We ran LAK on AlTa₃C₂ MAX phase (+3.6% biaxial strain in the (0001) plane, other dimensions held) and found that its theoretical energy band gap is 0.00 eV.
We ran optB88-vdW on TaGe2 (space group P6222) (+3% uniaxial strain along [0001], other dimensions held) and found that its theoretical energy band gap is 0.00 eV. Measurements on unstrained TaGe2 (C40, P6222) find a band gap of 0 eV (a metal, no gap).
We ran GW (G₀W₀@PBE) on AlScYN₃ (space group P3m1) and found that its theoretical energy band gap is 1.01 eV.
When Y2In3AlN6 (space group Cm) (on the lattice of Y2Sc3AlN6) is calculated with AM05, the theoretical energy band gap is 0.73 eV.